Simulation summary

When the Pt_As defect in α-As₂Se₃ (Wyckoff site 4e with 3 Se neighbors at an average distance of 2.42 Å, chemical potentials set to those of the pure elements) is calculated with HSE06 (remark: a hybrid suits this metal reservoir poorly; not checked against measurements), the formation energy (EF = Eg/2) is 0.74 eV, the defect charge state q (EF at midgap) is 0.00 e, the formation energy at the VBM for charge state +1 is 0.19 eV, the formation energy at the VBM for charge state 0 is 0.74 eV, the formation energy at the VBM for charge state -1 is 1.98 eV and the formation energy at the VBM for charge state -2 is 3.61 eV.

We ran harmonic transition-state theory on RPBE//rev-vdW-DF2 on WOCl₄* → WOCl₃* + Cl* on O-precovered, Si-terminated tetragonal WSi₂(112) (12.1 O/nm²) (simulation cell of 1.24 nm² in the surface plane) (remark: the barrier may be far too high, as the path may not begin at the reactant's lowest pose; the surface itself rearranges; the layer rearranges into a higher form than its reference, and a lower one may exist; may include a further rebuilding of the surface; a lower path, on which other bonds change too, may exist) and found that its decadic logarithm of the reactive sticking coefficient at 300 °C in the absence of blocking by the layer is -26.5.

We ran r2SCAN with semicore states on an O atom (bonded to 3 Ga at 1.87 to 1.99 Å) in amorphous In-Ga-Zn-O (In:Ga:Zn = 1:4:1) (defect-free, melt-quenched sample 3) (remark: such values missed their lab check; a learned potential made the glass) and found that its ¹⁷O quadrupolar coupling constant C_Q is 6.16 MHz.

When a Ga atom (bonded to 4 O; 3.89 Å from the defect) at an O vacancy holding one H (charge -1; as H on metal; the missing O was bonded to 3 Ga; nearest metals Ga at 1.9 Å, Ga at 2.1 Å, Ga at 2.2 Å, Ga at 3.2 Å and Ga at 3.3 Å) in amorphous In-Ga-O with In:Ga = 1:5 is calculated with LAK on r2SCAN geometries (remark: such values missed their lab check; a learned potential made the glass; metals trap two of the electrons, and in HSE06 such forms are almost never as stable as charge +1), the NQCC C_Q for Ga-71 is -16.1 MHz.

We ran r²SCAN on a vacancy of Al in rhombohedral LaAlO3 in R-3c (net spin 1 μB at charge 0 and 0 μB at charge -1) (remark: the same atoms are lower as another defect; one charge is never the lowest (negative U); the spin is unsure; this method missed its lab check) and found that its transition level ε(0/-1) measured from the VBM is 0.48 eV and its transition level ε(0/-1) measured down from the CBM is 3.91 eV.

When a single oxygen vacancy near the interface between (100)-oriented orthorhombic HfO₂ and the amorphous Al₂O₃ beneath it (layer: amorphous Al₂O₃, distance from interface 2: 1.9 Å, bonded atoms: 3 Al) is calculated with HSE06 (remark: one site in one model; a metastable level; not converged with the cell's size; a lower structure may be missing; this method missed its lab check; includes rebonding), the vertical charge transition level (+1 → +2, at the charge-+1 geometry) above the valence band edge of orthorhombic HfO₂ is 0.92 eV, the reorganization energy in the final charge state, q = +1 → +2 is 3.56 eV and the ΔQ = (Σ mi ΔR_i²)^½ between charge states +2 and +1 is 17.0 amu^½ Å.

When a 5-layer stack of MoS2 in AbA BcB AbA CaC AcA stacking (sites lettered from the bottom, anions in capitals) is calculated with rev-vdW-DF2 (remark: not checked against measurements; this method probably binds layers somewhat too strongly), the Eb per interface is 22.69 meV Å⁻².

We ran harmonic transition-state theory on RPBE//rev-vdW-DF2 on the reaction Ir(CH2CHCH2)(CH2CHCH)* → Ir(CH2CHCH2)* + CH2CHCH* on Ir(100) and found that its log10 of the rate constant of the forward reaction in s⁻¹ at 200 °C is 9.3, its log10 of the rate constant of the forward reaction in s⁻¹ at 300 °C is 10.0, its log10 of the rate constant of the forward reaction in s⁻¹ at 400 °C is 10.5 and its log10 of the reverse reaction rate per site in s⁻¹ at unit coverages and 300 °C is 10.2.